Crystal; Space group; Case; Method; Remark; Result
hexagonal Ba3Sr3As2P4(10-11) slab; No. 189; top layer half a layer of Sr, then Ba, from the bulk band edges; hybrid DFT (HSE06); -; electron affinity (EA) 1.8 eV
CdGeAsP; Cc; O on As's site; hybrid DFT (HSE06); further charges may be stable; "(−1/+1) thermodynamic transition level above the valence band edge 0.73 eV; (−1/+1) thermodynamic transition level below the conduction band edge 0.30 eV"
tetragonal intermetallic SrZnBi2(001) slab; No. 139; top layer half a layer of Sr, then Bi and, on the other side, top layer half a layer of Sr, then 2 Bi; r2SCAN+rVV10; -; "γ_avg 0.77 J/m²; isotropic part of the mean tensile surface stress -0.4 N/m"
CaP; P-62m; S on P's site, site 4h at 1/3 2/3 0.2; r2SCAN with HSE06 band edges; further charges may be stable; "(−1/0) thermodynamic transition level above the valence band edge 0.13 eV; (−1/0) thermodynamic transition level below the conduction band edge 0.87 eV"
tetragonal Ba2Ti2Fe2As4O(101) slab; No. 139; top layer As, then Ti; DFT (r2SCAN); -; vacuum work function 4.6 eV
Cu2ZnSnS4; I-42m; interstitial H, in the growth that favours it most; r2SCAN with HSE06 band edges; further charges may be stable; "formation energy in the +1 charge state with the Fermi level at the valence band maximum 0.94 eV; formation energy in the -1 charge state with the Fermi level at the valence band maximum 3.06 eV"
monoclinic calcium silicide Ca5Si4(001) slab; No. 12; top layer Ca, then CaSi; DFT (r2SCAN); -; vacuum work function 2.9 eV
monoclinic indium niobium oxide InNbO4(001) slab; No. 13; top layer O, then O and InNb, from the bulk band edges; hybrid DFT (HSE06); -; IP 8.1 eV
orthorhombic cadmium zinc sulfide Cd2ZnS3(010) slab; No. 44; top layer CdS, then ZnS, from the bulk band edges; DFT (r2SCAN); -; IP 6.2 eV
Ag2AlBO4; I-4; (100) surface, ending in O over O, from the bulk band edges; hybrid DFT (HSE06); -; electron affinity (EA) 4.1 eV
orthorhombic Ag2SnGeS4; No. 31; germanium antisite on the tin site, in the growth that favours it most; r2SCAN with HSE06 band edges; -; formation energy for EF in the middle of the band gap 0.30 eV
rhombohedral Te; No. 148; lithium in an interstitial position; hybrid DFT (HSE06); -; "(0/+1) thermodynamic transition level above the valence band edge 0.89 eV; (0/+1) thermodynamic transition level below the conduction band edge 0.00 eV"
Ru2HfSi; Fm-3m; (111) surface, ending in half a plane of Hf over Ru, from the bulk band edges; DFT (r2SCAN); -; IP 2.9 eV
monoclinic KH3Se2O8; No. 14; fluorine substituting for oxygen, site 4e at 0.38 0.22 0.88, in equilibrium with the phases into which the crystal would decompose; r2SCAN with HSE06 band edges; -; "formation energy in the +1 charge state with the Fermi level at the valence band maximum -1.70 eV; formation energy in the 0 charge state with the Fermi level at the valence band maximum 0.89 eV; formation energy in the -1 charge state with the Fermi level at the valence band maximum 3.69 eV"
tetragonal Ba13Sn8Si6As22; No. 121; arsenic antisite on the silicon site, site 4d at 0 0.5 0.25, in the growth that favours it most; r2SCAN+rVV10 with HSE06 band edges; -; "formation energy in the +1 charge state with the Fermi level at the valence band maximum 0.35 eV; formation energy in the 0 charge state with the Fermi level at the valence band maximum 1.25 eV; formation energy in the -1 charge state with the Fermi level at the valence band maximum 2.25 eV"
Pt0.619Ti0.381Se2; No. 164; statistically disordered mixed crystal; r2SCAN+rVV10; -; "mixing energy per atom (ΔE_mix) 39.1 meV per atom; solid-solution interaction parameter W 0.497 eV per shared site; net spin magnetic moment per atom 0.00 μ_B/atom; mass density 7.37 g/cm^3; volume in excess of the Vegard's law prediction 3.4 %"
Ti5Al2C3; R-3m; dilute Si solute; DFT (r2SCAN); it replaces Al; "ΔH_soln (at solute saturation) 0.49 eV; change in volume on solute incorporation -3.8 Å³ per solute atom"
beta-Si3N4; -; phosphorus substituting for nitrogen, site 6h at 0.33 0.3 0.25; DD-RSH-CAM; -; "(+3/+4) thermodynamic transition level above the valence band edge 0.15 eV; (+3/+4) thermodynamic transition level below the conduction band edge 6.76 eV; (+2/+3) thermodynamic transition level above the valence band edge 0.38 eV; (+2/+3) thermodynamic transition level below the conduction band edge 6.54 eV; (+1/+2) thermodynamic transition level above the valence band edge 0.42 eV; (+1/+2) thermodynamic transition level below the conduction band edge 6.50 eV"
hexagonal calcium gallium germanide CaGaGe(10-10) slab; No. 194; top layer 0.5 Ca (out of 2 Ca), then Ga (out of GaGe), Ge (out of GaGe), 1.5 Ca (out of 2 Ca) and GaGe; DFT (r2SCAN); -; vacuum work function 3.4 eV
hexagonal tungsten molybdenum sulfide W3MoS8; No. 187; tungsten-site vacancy, site 1a at 0 0 0; r2SCAN+rVV10 with HSE06 band edges; -; "E_ZPL (electron capture, initial charge 0) 0.95 eV; lattice relaxation energy for electron capture by the 0 charge state 0.06 eV; Eem (radiative e⁻ capture, initial charge 0) 0.89 eV; photoluminescence linewidth at 300 K for recombination of a conduction-band electron with the defect in charge state 0 0.13 eV"
monoclinic Ga2O3; -; sulfur substituting for oxygen complexed with magnesium substituting for gallium; PBE0; -; "(+1/+3) thermodynamic transition level above the valence band edge 2.12 eV; (−1/+1) thermodynamic transition level above the valence band edge 2.43 eV"
hexagonal intermetallic Zr6CuBi2(0001) slab; No. 189; top layer Zr3Cu, then Zr3Bi2 and, on the other side, top layer Zr3Bi2, then Zr3Cu; DFT (r2SCAN); -; "γ_avg 1.68 J/m²; isotropic part of the mean tensile surface stress 1.3 N/m"
tetragonal iridium germanide Ir3Ge(110) slab; No. 140; top layer half a layer of Ir, then Ir; DFT (r2SCAN); -; isotropic part of the surface stress tensor (positive for tension) 0.9 N/m
monoclinic SiSe2; No. 14; fluorine substituting for selenium, site 4e at 0.01 0.05 0.75; hybrid DFT (HSE06); -; "(0/+1) thermodynamic transition level above the valence band edge 1.34 eV; (0/+1) thermodynamic transition level below the conduction band edge 1.91 eV; (−1/0) thermodynamic transition level above the valence band edge 2.10 eV; (−1/0) thermodynamic transition level below the conduction band edge 1.14 eV"